{"formula": "tetragonal CuRh2O4", "xc": "r²SCAN, with independent particles", "k (film, λ = 248 nm)": 0.67, "n_film(248 nm)": 1.95}
{"formula": "HfVO4", "sg": "Cmmm", "xc": "r²SCAN with the gap of HSE06, with independent particles", "k (film, λ = 248 nm)": 0.97, "n_film(248 nm)": 3.06}